First-principles data

Task: estimate the TASK result for a (110)-oriented CdSn4Te5 surface (space group I4) (7.0 Å thick).
Answer: E_vac − E_VBM 4.33 eV

Task: estimate the LDA result for the (110) surface of Ca2Hf3O8 (space group C2/m) (5.5 Å film).
Answer: E_vac − E_VBM 6.02 eV

Task: estimate the HSEsol result for the (010) surface of YNbO4 (space group P2/c) (5.4 Å film).
Answer: E_vac − E_VBM 8.18 eV

Q: What does HSE06 give for a (11-20)-oriented Zn4SSe2Te surface (space group R3m) (6.0 Å thick)?
A: The E_vac − E_VBM is 6.15 eV.

Q: What does r²SCAN give for a (010)-oriented Cu2CdSiS3Se surface (space group Cm) (15.5 Å thick)?
A: The E_vac − E_VBM is 5.68 eV.

Task: estimate the r2SCAN+D3(BJ)-ATM result for the (010) surface of Rb2AgCl7 (space group C2/m) (6.9 Å film).
Answer: E_vac − E_VBM 7.20 eV

Task: estimate the SG4 result for a sheet of Nb2Sn3S7Se3 (space group Cm) (1 layer).
Answer: E_vac − E_VBM 5.45 eV

Task: estimate the EV93 result for the (010) surface of Rb2Li2PbO4 (space group C2/m) (3.4 Å film).
Answer: E_vac − E_VBM 3.27 eV

Task: estimate the HSE06 result for the (010) surface of TiVO4 (space group P21/m) (5.5 Å film) (remark: doubtful).
Answer: E_vac − E_VBM 6.42 eV

Q: What does rMS-RPBEl give for a 2D sheet of AuCoF6 (space group P-1) (1-layer)?
A: The E_vac − E_VBM is 8.18 eV.

Q: What does PBEsol give for a (11-20)-oriented BeZn3Se4 surface (space group R3m) (5.8 Å thick)?
A: The E_vac − E_VBM is 5.77 eV.

Q: What does HSE06 give for V(Hf)⁰ in a sheet of ordered Hf0.5Zr0.5S2 (24 atoms/cell)?
A: The E_vac − E_VBM is 6.99 eV.